According to r2SCAN meta-GGA, Se on O's site in anatase TiO2 in I41/amd has a nearest-neighbour Se–O distance, charge state +6 of 1.71 Å, a distance of the Se atom from the lattice site, charge +6 of 1.89 Å, a nearest-neighbour Se–O distance, charge state +2 of 1.91 Å, a distance of the Se atom from the lattice site, charge +2 of 1.09 Å, a nearest-neighbour Se–Ti distance, charge state 0 of 2.35 Å and a distance of the Se atom from the lattice site, charge 0 of 0.83 Å. According to HSE06 hybrid DFT, Se on O's site in HfO2 in Pca21 (on the 4a site with 3 Hf + 1 O neighbours at a mean 2.21 Å) (remark: this charge state isn't settled) has a nearest-neighbour Se–O distance, charge state +4 of 1.77 Å, a distance of the Se atom from the lattice site, charge +4 of 1.29 Å, a nearest-neighbour Se–O distance, charge state +2 of 1.86 Å, a distance of the Se atom from the lattice site, charge +2 of 0.17 Å, a nearest-neighbour Se–Hf distance, charge state 0 of 2.39 Å and a distance of the Se atom from the lattice site, charge 0 of 0.46 Å. At the r2SCAN meta-GGA level, the point defect Se_{O} in wurtzite zinc(II) oxide in P63mc, no. 186 shows a nearest-neighbour Se–O distance, charge state +2 of 1.93 Å, a distance of the Se atom from the lattice site, charge +2 of 0.47 Å, a nearest-neighbour Se–Zn distance, charge state 0 of 2.30 Å and a distance of the Se atom from the lattice site, charge 0 of 0.06 Å. According to DD-RSH-CAM, Se on O's site in MgO in Fm-3m has a nearest-neighbour Se–O distance, charge state +4 of 1.74 Å, a distance of the Se atom from the lattice site, charge +4 of 1.55 Å, a nearest-neighbour Se–Mg distance, charge state +1 of 2.37 Å, a distance of the Se atom from the lattice site, charge +1 of 0.00 Å, a nearest-neighbour Se–Mg distance, charge state 0 of 2.33 Å and a distance of the Se atom from the lattice site, charge 0 of 0.00 Å.